Computed values

Task: estimate the r2SCAN result for a (110)-oriented surface of Ca5Pt3 intermetallic [#140] (outermost layer half a layer of Ca2Pt2, subsurface 2 Ca).
Answer: work function 2.9 eV

Task: estimate the r2SCAN result for a (001)-oriented surface of scandium hafnium aluminum carbide Sc2HfAlC [#123] (outermost layer HfAl, subsurface Sc2C).
Answer: work function 3.5 eV

Q: What does DD-RSH-CAM give for Li on Sr's site in SrNiF6 [R-3m]?
A: The acceptor ionization energy (0/-) is 2.23 eV and the (0/-) defect level below the bottom of the conduction band is 5.12 eV.

Q: What does r²SCAN+rVV10 with HSE06 band edges give for O_i in calcium bismuth oxide Ca4Bi2O [#139] (remark: further charges may be stable)?
A: The (0/2-) defect level above the top of the valence band is 0.50 eV and the (0/2-) defect level below the bottom of the conduction band is 0.93 eV.

Q: What does r2SCAN give for a (01-11)-oriented surface of strontium aluminum niobium oxide Sr3Al2NbO9 [#164] (outermost layer Sr3O3, subsurface Al2NbO6)?
A: The work function is 3.9 eV.

Q: What does r²SCAN with HSE06 band edges give for F_O in mercury cadmium oxide HgCdO2 [#166] (chemical potentials set by the host's decomposition products) (remark: further charges may be stable)?
A: The defect formation energy at the valence band maximum (q = +1) is -0.41 eV and the defect formation energy at the valence band maximum (q = 0) is 1.21 eV.

Q: What does DD-RSH-CAM give for H_i in gallium aluminum arsenide GaAl3As4 [#215]?
A: The (+/-) defect level above the top of the valence band is 1.21 eV and the (+/-) defect level below the bottom of the conduction band is 0.90 eV.

Task: estimate the r²SCAN+rVV10 with HSE06 band edges result for N_Te in scandium indium telluride ScInTe3 [#36] (4a position (0, 0.4, 0.69), optimal growth conditions for forming this defect).
Answer: midgap formation energy 1.56 eV

Task: estimate the DD-RSH-CAM result for N_i in Hf3O3N2 [#63] (remark: further charges may be stable).
Answer: (3+/+) defect level above the top of the valence band 1.63 eV, (3+/+) defect level below the bottom of the conduction band 3.79 eV, (+/0) defect level above the top of the valence band 2.12 eV, donor ionization energy (+/0) 3.30 eV, acceptor ionization energy (0/-) 2.58 eV and (0/-) defect level below the bottom of the conduction band 2.83 eV

Q: What does r2SCAN give for Li on Zn's site next to Na on Zn's site in wurtzite ZnO [P63mc]?
A: The (-/2-) defect level above the top of the valence band is 0.45 eV.

Q: What does DD-RSH-CAM give for Ge_B in Sn5(BF4)F9 [#14]?
A: The (+/-) defect level above the top of the valence band is 3.24 eV and the (+/-) defect level below the bottom of the conduction band is 3.24 eV.

Q: What does r2SCAN give for a (101)-oriented surface of NbSiP [#129] (outermost layer P, subsurface Si)?
A: The outward relaxation of surface P atoms relative to the slab center is -0.25 angstrom.

Q: What does r²SCAN+rVV10 with HSE06 band edges give for Co_Sb in antimony thiophosphate (SbPS4) [#2] (Wyckoff position 2i (0.41, 0.48, 0.84), at the chemical potential limit that most favours the defect) (remark: further charges may be stable)?
A: The midgap formation energy is 0.71 eV.

Q: What does HSE06 give for a (21-30)-oriented surface of lanthanum indate (LaInO3) [#185] (outermost layer half a layer of O, subsurface 0.5 In (out of LaInO), half a layer of O, LaIn0.5O2 (out of LaInO3) and LaInO3, from the bulk band edges)?
A: The E_vac − E_VBM is 6.4 eV.

Task: estimate the HSE06 result for the (101) surface of BaMg2Bi2 [I4/mmm] (ending in Bi over Mg, from the bulk band edges).
Answer: conduction band minimum below the vacuum level 3.8 eV

Q: What does r2SCAN give for a self-localized electron in calcium aluminum sulfide CaAl4S7 [#31]?
A: The E_trap is 0.13 eV, the energy level below the conduction band minimum is 1.87 eV and the lattice distortion energy is 1.74 eV.